Computed values

Mg4NiRhFe2Sb4 in I222 by HISS → net spin moment 0.54 μB/atom
MnFe6 in C2/m, #12 by LDA (remark: not the ground state) → net spin moment 0.00 μB/atom
CdCrRh4Ga2 in P4/mmm, #123 by HISS → net spin moment 0.00 μB/atom
RuFe2ZnC in P4/mmm, +1.2% uniaxial strain along [001] by PBEsol → net spin moment 0.77 μB/atom
RbCeS2 in R-3m, #166 by HSE06 → net spin moment 0.25 μB/atom
K2Fe2Si2O7 in P-31m, #162 by r2SCAN → net spin moment 0.61 μB/atom
LaRu2FeO6 in R3, #146, under biaxial strain of -2.4% in the (0001) plane by HSE06 (remark: doubtful) → net spin moment 0.30 μB/atom
Fe6TlSn in P4/mmm, #123 by PBEsol → net spin moment 1.64 μB/atom
Ru3CoNiCu5 in P4mm, #99, pressurized to 8 GPa by HSEsol → net spin moment 0.66 μB/atom
CrPt6Ga in P4/mmm by PBEsol → net spin moment 0.31 μB/atom
Li2MnCl4 in I-42m, #121, magnetic configuration: parallel by PBEsol → net spin moment 0.71 μB/atom
NaAc2FeSe6 in Fm-3m by r2SCAN+rVV10 → net spin moment 0.32 μB/atom
RhCo6Pt in P4/mmm, #123 by r2SCAN → net spin moment 1.63 μB/atom
VTl2F4 in I4/mmm, #139, under biaxial strain of -2% in the (110) plane by PBEsol → net spin moment 0.40 μB/atom
Fe7Al2 in P-3m1, #164, pressurized to 10 GPa by OFR2 → net spin moment 1.57 μB/atom
cubic perovskite thallium manganese fluoride, uniaxial strain ∥ [001]: +1% by mBJ → net spin moment 0.00 μB/atom